DFT results

According to r2SCAN+rVV10 with HSE06 band edges, a bilayer with W0.5Mo0.5Se2 on top of PtS2 has a CBM of W0.5Mo0.5Se2 relative to PtS2 of 0.520 eV.